Ho$_2$O$_2$CN$_2$ (P$\bar{3}$m1) was studied in DFT-HSE06, where its high-frequency dielectric constant ε$_∞$ equals 3.68, its refractive index (RI) equals 1.92, its birefringence equals 0.290, its reflectance R (hν < E$_g$) equals 0.099 and its clamped-ion polarisability equals 10.7 Å³ per formula unit. Within DFT-r2SCAN, AlGaZnS$_4$ (I$\bar{4}$) is found to have a high-frequency dielectric constant ε$_∞$ of 5.10, an ionic part of the relative permittivity of 2.87, a refractive index (RI) of 2.26, a birefringence of 0.024, a reflectance R (hν < E$_g$) of 0.149 and a clamped-ion polarisability of 20.2 Å³ per formula unit. InSiS$_3$ (P$\bar{3}$1m) was studied in r²SCAN and r²SCAN+rVV10, where its high-frequency dielectric constant ε$_∞$ equals 6.25, its ionic part of the relative permittivity equals 5.11, its refractive index (RI) equals 2.50, its birefringence equals 0.485, its reflectance R (hν < E$_g$) equals 0.184 and its clamped-ion polarisability equals 16.6 Å³ per formula unit. SnRuFeTi (F$\bar{4}$3m) was studied in DFT-HSE06, where its high-frequency dielectric constant ε$_∞$ equals 45.2, its refractive index (RI) equals 6.73, its birefringence equals 0.000, its reflectance R (hν < E$_g$) equals 0.549 and its clamped-ion polarisability equals 13.1 Å³ per formula unit. Within DFT-HSE06, Mo$_2$TlO$_2$Cl$_7$ (Pmmn) is found to have a high-frequency dielectric constant ε$_∞$ of 3.51, a refractive index (RI) of 1.87, a birefringence of 0.065, a reflectance R (hν < E$_g$) of 0.093 and a clamped-ion polarisability of 31.5 Å³ per formula unit. Within DFT-r2SCAN, RuPSe (P21/c) is found to have a high-frequency dielectric constant ε$_∞$ of 18.7, an ionic part of the relative permittivity of 7.63, a refractive index (RI) of 4.32, a birefringence of 0.152, a reflectance R (hν < E$_g$) of 0.390 and a clamped-ion polarisability of 10.0 Å³ per formula unit. Within DFT-r2SCAN, SrGe2B2O8 (Pnma) is found to have a high-frequency dielectric constant ε$_∞$ of 2.90, an ionic part of the relative permittivity of 4.56, a refractive index (RI) of 1.70, a birefringence of 0.016, a reflectance R (hν < E$_g$) of 0.068 and a clamped-ion polarisability of 14.3 Å³ per formula unit. NiTiP$_2$O$_8$ (P2$_1$/m) was studied in r²SCAN+U and HSE06, where its high-frequency dielectric constant ε$_∞$ equals 3.41, its ionic part of the relative permittivity equals 5.59, its refractive index (RI) equals 1.85, its birefringence equals 0.050, its reflectance R (hν < E$_g$) equals 0.088 and its clamped-ion polarisability equals 14.6 Å³ per formula unit. Hg$_2$CuBS$_4$ (I$\bar{4}$) was studied in DFT-r2SCAN, where its high-frequency dielectric constant ε$_∞$ equals 10.1, its ionic part of the relative permittivity equals 8.95, its refractive index (RI) equals 3.17, its birefringence equals 0.311, its reflectance R (hν < E$_g$) equals 0.271 and its clamped-ion polarisability equals 27.6 Å³ per formula unit. Within DFT-r2SCAN, NaCN$_2$H (Pbcm) is found to have a high-frequency dielectric constant ε$_∞$ of 2.48, an ionic part of the relative permittivity of 3.33, a refractive index (RI) of 1.57, a birefringence of 0.290, a reflectance R (hν < E$_g$) of 0.050 and a clamped-ion polarisability of 4.55 Å³ per formula unit. Within DFT-HSE06, IrCoCa$_3$O$_6$ (C2/c) is found to have a high-frequency dielectric constant ε$_∞$ of 4.58, a refractive index (RI) of 2.14, a birefringence of 0.311, a reflectance R (hν < E$_g$) of 0.132 and a clamped-ion polarisability of 17.2 Å³ per formula unit. BaSn$_4$P$_6$O$_{24}$ (R$\bar{3}$) was studied in DFT-HSE06, where its high-frequency dielectric constant ε$_∞$ equals 2.70, its refractive index (RI) equals 1.64, its birefringence equals 0.023, its reflectance R (hν < E$_g$) equals 0.059 and its clamped-ion polarisability equals 41.0 Å³ per formula unit. Pd$_3$Ca$_2$O$_8$ (C2/m) was studied in DFT-HSE06, where its high-frequency dielectric constant ε$_∞$ equals 5.58, its refractive index (RI) equals 2.36, its birefringence equals 0.628, its reflectance R (hν < E$_g$) equals 0.164 and its clamped-ion polarisability equals 23.9 Å³ per formula unit. YNbRh2Sb2 (Pmn21) was studied in DFT-HSE06, where its high-frequency dielectric constant ε$_∞$ equals 15.5, its refractive index (RI) equals 3.94, its birefringence equals 0.012, its reflectance R (hν < E$_g$) equals 0.354 and its clamped-ion polarisability equals 25.2 Å³ per formula unit. Fe$_2$O$_5$Te (P2$_1$/c) was studied in r²SCAN+U and HSE06, where its high-frequency dielectric constant ε$_∞$ equals 4.99, its ionic part of the relative permittivity equals 12.3, its refractive index (RI) equals 2.23, its birefringence equals 0.098, its reflectance R (hν < E$_g$) equals 0.146 and its clamped-ion polarisability equals 13.8 Å³ per formula unit. Within DFT-HSE06, In$_2$Ag$_2$GeS$_6$ (Cc) is found to have a high-frequency dielectric constant ε$_∞$ of 5.61, a refractive index (RI) of 2.37, a birefringence of 0.076, a reflectance R (hν < E$_g$) of 0.165 and a clamped-ion polarisability of 37.6 Å³ per formula unit. Within DFT-HSE06, CaSnP$_2$O$_8$ (C2/c) is found to have a high-frequency dielectric constant ε$_∞$ of 2.75, a refractive index (RI) of 1.66, a birefringence of 0.018, a reflectance R (hν < E$_g$) of 0.061 and a clamped-ion polarisability of 13.2 Å³ per formula unit. Er$_2$O$_2$S (P$\bar{3}$m1) was studied in DFT-r2SCAN, where its high-frequency dielectric constant ε$_∞$ equals 4.74, its ionic part of the relative permittivity equals 8.12, its refractive index (RI) equals 2.18, its birefringence equals 0.012, its reflectance R (hν < E$_g$) equals 0.137 and its clamped-ion polarisability equals 10.5 Å³ per formula unit. Within DFT-HSE06, Sc4O4S3 (Amm2) is found to have a high-frequency dielectric constant ε$_∞$ of 6.30, a refractive index (RI) of 2.51, a birefringence of 0.640, a reflectance R (hν < E$_g$) of 0.185 and a clamped-ion polarisability of 23.7 Å³ per formula unit. Within PBEsol+U, Ti$_2$CaO$_4$ (Cmcm) is found to have a high-frequency dielectric constant ε$_∞$ of 4.86, an ionic part of the relative permittivity of 12.7, a refractive index (RI) of 2.21, a birefringence of 0.011, a reflectance R (hν < E$_g$) of 0.141 and a clamped-ion polarisability of 10.4 Å³ per formula unit. Within DFT-r2SCAN, Ta$_2$Li$_{16}$ON$_8$ (R$\bar{3}$) is found to have a high-frequency dielectric constant ε$_∞$ of 4.29, an ionic part of the relative permittivity of 5.16, a refractive index (RI) of 2.07, a birefringence of 0.015, a reflectance R (hν < E$_g$) of 0.122 and a clamped-ion polarisability of 32.2 Å³ per formula unit. Within r²SCAN and r²SCAN+rVV10, HfGeS$_4$ (Cmc2$_1$) is found to have a high-frequency dielectric constant ε$_∞$ of 6.92, an ionic part of the relative permittivity of 3.06, a refractive index (RI) of 2.63, a birefringence of 0.519, a reflectance R (hν < E$_g$) of 0.202 and a clamped-ion polarisability of 20.5 Å³ per formula unit. Within DFT-HSE06, MnHoO$_3$ (Pnma) is found to have a high-frequency dielectric constant ε$_∞$ of 4.92, a refractive index (RI) of 2.22, a birefringence of 0.084, a reflectance R (hν < E$_g$) of 0.143 and a clamped-ion polarisability of 7.58 Å³ per formula unit. defect chalcopyrite Ga$_2$HgTe$_4$ was studied in DFT-HSE06, where its high-frequency dielectric constant ε$_∞$ equals 9.29, its refractive index (RI) equals 3.05, its birefringence equals 0.024, its reflectance R (hν < E$_g$) equals 0.256 and its clamped-ion polarisability equals 39.0 Å³ per formula unit.